HSE06+SOC predicts that electrons in AgScF4 (space group P21/c) has a Seebeck coefficient at 600 K (doping 1e+18 per cm³) of -525 μV/K, a Seebeck coefficient at 600 K (doping 1e+19 per cm³) of -328 μV/K and a Seebeck coefficient at 600 K (doping 1e+20 per cm³) of -148 μV/K.